According to DFT (r2SCAN), the monoclinic Ba2ZnSi2O7 (110) surface [C2/c] (terminated by O over O and Si) has a surface formation energy of 0.76 J/m^2. At the DFT (r2SCAN) level, the (001) surface of CuAl3P2Se2 [P-4m2] (ending in half a plane of Cu over Se) shows a surface formation energy of 0.34 J/m^2. According to DFT (r2SCAN), the tetragonal VMo2O6 (100) surface [P4_2/mnm] (terminated by 3 O over VMo2) has a surface formation energy of 1.13 J/m^2. According to DFT (r2SCAN), the MoPt2-type VPt2 (001) surface (terminated by Pt over V) has a surface formation energy of 2.20 J/m^2. At the DFT (r2SCAN) level, the orthorhombic TbAl4 (011) surface [Imma] (terminated by a half layer of Al over Tb) shows a surface formation energy of 1.30 J/m^2. According to DFT (r2SCAN), the cubic ScPd2Ga (110) surface [Fm-3m] (terminated by ScPd2Ga over ScPd2Ga) has a surface formation energy of 1.28 J/m^2. At the DFT (r2SCAN) level, the beta-Na2CuP2O7 (100) surface (terminated by Na over O) shows a surface formation energy of 0.53 J/m^2. According to DFT (r2SCAN), the monoclinic CaBiO2F (10-1) surface [P2_1/m] (terminated by O over CaBi) has a surface formation energy of 0.40 J/m^2. At the DFT (r2SCAN) level, the (311) surface of Lu2ZnO4 [C2/m] (ending in ZnO (out of ZnO4) over 3 O (out of ZnO4) and 2 Lu) shows a surface formation energy of 1.17 J/m^2. According to DFT (r2SCAN), the (112) surface of La2MgZn4Ga3 [P-4m2] (ending in ZnGa over La2MgZn2Ga) has a surface formation energy of 1.10 J/m^2. At the r2SCAN+U level, the trigonal ordered Ba0.5Sr0.5Fe2O4 (0001) surface [P-31m] (terminated by a half layer of BaO2 over 2 Fe) shows a surface formation energy of 1.26 J/m^2. According to DFT (r2SCAN), the defect chalcopyrite mercury thiogallate (100) surface (terminated by a half layer of S over a half layer of S and HgGa2) has a surface formation energy of 0.47 J/m^2. According to DFT (r2SCAN), the tetragonal Ca4Pt3Au (001) surface [P4/mmm] (terminated by a half layer of PtAu over 2 Ca) has a surface formation energy of 1.10 J/m^2. According to DFT (r2SCAN), the monoclinic CaGe(PO4)2 (001) surface [C2/m] (terminated by a half layer of Ca over O) has a surface formation energy of 0.88 J/m^2. At the r2SCAN+rVV10 level, the monoclinic Sb4As2Se3 (101) surface [C2/m] (terminated by SbAs (out of Sb4As2Se3) over Sb3AsSe3 (out of Sb4As2Se3) and Sb4As2Se3) shows a surface formation energy of 0.41 J/m^2. According to DFT (r2SCAN), the (010) surface plane of orthorhombic cadmium orthoborate (Cd3(BO3)2) [Pnnm] (terminated by O over B, 2 O and 3 Cd) has a surface formation energy of 1.23 J/m^2. At the DFT (r2SCAN) level, the orthorhombic Ca4PNSe (110) surface [Cmcm] (terminated by a half layer of Ca over Ca) shows a surface formation energy of 0.92 J/m^2. According to DFT (r2SCAN), the trigonal SrZn2As2 (10-12) surface [P-3m1] (terminated by As over Zn) has a surface formation energy of 0.62 J/m^2. According to DFT (r2SCAN), the tetragonal Sc4CSb2 (103) surface [I4/mmm] (terminated by a half layer of Sc over Sc and Sb) has a surface formation energy of 1.24 J/m^2. According to DFT (r2SCAN), the (01-12) surface of delafossite AgAlO2 [R-3m] (ending in O over AgAl) has a surface formation energy of 0.99 J/m^2. According to r2SCAN+rVV10, the tetragonal CuHg2GaSe4 (001) surface [I-42m] (terminated by a half layer of Hg over 2 Se) has a surface formation energy of 0.35 J/m^2. According to r2SCAN+rVV10, the monoclinic SnTe2S6 (20-1) surface [C2/m] (terminated by 2 S over S) has a surface formation energy of 0.15 J/m^2. At the DFT (r2SCAN) level, the (110) surface of Rb3MnH5 [I4/mcm] (ending in half a plane of Rb2H2 over Rb) shows a surface formation energy of 0.34 J/m^2. According to DFT (r2SCAN), the monoclinic Ag2ZnZr2F14 (100) surface [C2/m] (terminated by F (out of AgF3) over AgF2 (out of AgF3) and Zr) has a surface formation energy of 0.42 J/m^2. At the DFT (r2SCAN) level, the double perovskite Sr2CuOsO6 (112) surface (terminated by a half layer of O over O) shows a surface formation energy of 0.83 J/m^2. At the DFT (r2SCAN) level, the (110) surface plane of orthorhombic potassium tetrafluorocuprate(II) (K2CuF4) [Cmce] (terminated by F over KF) shows a surface formation energy of 0.41 J/m^2. According to DFT (r2SCAN), the (011) surface of TiW [P21/m] (ending in Ti over W) has a surface formation energy of 2.83 J/m^2. At the DFT (r2SCAN) level, the (102) surface of famatinite Cu3SbS4 [I-42m] (ending in S over Cu3SbS2) shows a surface formation energy of 0.32 J/m^2. At the DFT (r2SCAN) level, the (10-10) surface of Ca2PdGe3 [P6/mmm] (ending in half a plane of Ca over PdGe) shows a surface formation energy of 1.26 J/m^2. At the DFT (r2SCAN) level, the orthorhombic SrMgO2 (001) surface [Pnma] (terminated by O over SrMg) shows a surface formation energy of 1.25 J/m^2. At the r2SCAN+U level, the orthorhombic BaNd2NiO5 (011) surface [Immm] (terminated by a half layer of Ba over O) shows a surface formation energy of 1.05 J/m^2. According to r2SCAN+rVV10, the orthorhombic K2PtTe2 (001) surface [Immm] (terminated by K over PtTe2) has a surface formation energy of 0.50 J/m^2.